Calculated properties

* a-Ta3N5, reaction Ta-N + HF → Ta-F + H-N of one molecule with one Ta-N bond, FS of the reaction at a single 2.11 Å bond chosen for low ETS, 7 N around the attacked Ta and 3 Ta around the leaving N, its other bonds at 91° and 138° to this one: r2SCAN+rVV10 (remark: a learned potential made the glass; other bonds change too; the molecule splits at another bond first; the attacked bond doesn't fully break) distance from the attacked Ta to the leaving N 2.25 Å, distance from the attacked Ta to the molecule's F 2.21 Å, distance from the molecule's F to the transferred H 1.83 Å, distance from the leaving N to the transferred H 1.03 Å